When Mg2La on an AlGaSb2 (110) substrate is calculated with r²SCAN with HSE06 band edges (remark: this method failed its lab check), the φ_Bn is 0.25 eV and the φ_Bp is 0.60 eV.
We ran r²SCAN+rVV10 on ThGe (100) [Fm-3m] with an Al (100) [Fm-3m] overlayer and found that its interfacial work of separation is 1.74 J/m2, its shortest interfacial contact distance is 2.53 Å and its ΔΦ (film relative to the substrate) is 0.55 eV.
We ran r²SCAN+rVV10 on P-4m2 Si3Ge(210) [diamond structure (310)] on I-42d AgAlSe2(110) and found that its interfacial work of separation is 1.30 J/m2, its shortest interfacial contact distance is 2.33 Å and its interface dipole barrier is -0.08 eV.
When Pb2ZrTiO6 (110) [I4mm] [perovskite (100)] with a Ga2AsP (100) [P-4m2] [zincblende (110)] overlayer is calculated with r²SCAN+rVV10, the interfacial work of separation is 0.88 J/m2, the shortest interfacial contact distance is 1.87 Å and the interface dipole barrier is 1.29 eV.
When PtSeTe on Mo0.75W0.25Se2 is calculated with r²SCAN+rVV10, the areal binding energy is 15.90 meV/Å^2, the interlayer distance d is 3.658 Å and the interfacial dipole step ΔV is -0.091 eV.
We ran r²SCAN+rVV10 with HSE06 band edges on In2Si2O7 (110) [C2/m] with a GeO2 (100) [P4_2/mnm] overlayer and found that its E_v(film) - E_v(substrate) is -1.14 eV and its E_c(film) - E_c(substrate) is -2.17 eV.
We ran r2SCAN on Sr5Si3 on a Si (110) substrate, with segregated B and found that its γ_int is 0.50 J/m2.
When ThCl4 (001) [I4_1/amd] with a NdHg (100) [Pm-3m] overlayer is calculated with r²SCAN+rVV10 (remark: this method failed a lab check: work of separation), the interfacial work of separation is 0.97 J/m2.
When GaSe (0001) [P6_3/mmc] with a Ti2AlC (0001) [P6_3/mmc] overlayer is calculated with r²SCAN+rVV10 (remark: this method failed a lab check: work of separation), the interfacial work of separation is 2.27 J/m2.
We ran r²SCAN+rVV10 with HSE06 band edges on InAs (100) [F-43m] with an AgLaOS (001) [P4/nmm] overlayer and found that its E_v(film) - E_v(substrate) is -0.44 eV and its E_c(film) - E_c(substrate) is 1.66 eV.
We ran r2SCAN on amorphous SiO2/largely crystalline HfO2 with a mixed oxide layer of 50% Sn and 50% W at 10.9×10¹⁴ cations/cm² (remark: a learned potential made the glass; this method failed its lab check) and found that its Vth change is -0.424 V, its additional thickness is 5.338 Å and its relative energy per cation (crystalline oxide = 0) is 0.583 eV.
We ran r2SCAN on Ta on a GaN (000-1) substrate and found that its γ_int is -0.01 J/m2.
When I4/m Zr5Te4(100) on P213 FeSi(110) is calculated with r²SCAN+rVV10, the shortest interfacial contact distance is 2.37 Å and the interface dipole barrier is -1.82 eV.
We ran r2SCAN on ZrAg on a diamond (110) substrate and found that its γ_int is 3.11 J/m2.
When I4/mmm Mn3Ga(001) on P31c Si3N4(10-10) is calculated with r²SCAN+rVV10 with HSE06 band edges (remark: this method failed a lab check: a barrier's change between two metals on one substrate), the φ_Bn is 3.69 eV and the φ_Bp is 2.46 eV.
We ran r²SCAN+rVV10 with HSE06 band edges on MoSe2 (0001) [P6_3/mmc] with a Cu2GeTe3 (010) [Imm2] overlayer (remark: this method failed a lab check: a barrier's change between two metals on one substrate) and found that its φ_Bn is 0.74 eV and its φ_Bp is 0.66 eV.
When Sc on an a-Al2O3 substrate is calculated with r2SCAN (remark: a learned potential made the glass), the work function Φ of the detached electrode is 3.189 eV and the work of separation with slabs frozen at the interface geometry is 4.397 J/m2.
When a-Ga0.7In0.3O1.09N0.27/GaN is calculated with r²SCAN with hybrid band edges (remark: a learned potential made the glass; this method failed a lab check: barrier for electrons), the conduction-edge offset (insulator relative to the semiconductor) is -0.729 eV.
We ran r²SCAN+rVV10 on 1L-ZrS2 with a SrF2 (111) [Fm-3m] overlayer (remark: an idealized interface; this method failed its lab check) and found that its inverse areal capacitance of the interface with ions held fixed is 9.1 m²/F and its interface contribution to EOT (frozen ions) is 3.1 Å.
When Al5C3N (0001) [P6_3/mmc] with an Ag2SiS3 (10-1) [P2_1/c] overlayer is calculated with r²SCAN+rVV10 with HSE06 band edges, the E_v(film) - E_v(substrate) is -1.48 eV and the E_c(film) - E_c(substrate) is -1.27 eV.
When P42/mnm SnO2(100) on Pmn21 Cu2MgSiS4(110) is calculated with r²SCAN+rVV10 with HSE06 band edges, the E_v(film) - E_v(substrate) is -2.91 eV and the E_c(film) - E_c(substrate) is -3.16 eV.
When largely disordered HfLa on amorphous ZrO2 with 2 O/nm² between them is calculated with r²SCAN with HSE06 band edges (remark: a learned potential made the glass; doubtful), the φ_Bp is 4.429 eV.
We ran r2SCAN on SrSi on a Si (110) substrate, with segregated C and found that its γ_int is 0.72 J/m2.
When Zr3Zn on amorphous HfO2 is calculated with r²SCAN with HSE06 band edges (remark: a learned potential made the glass; doubtful), the φ_Bp is 4.336 eV.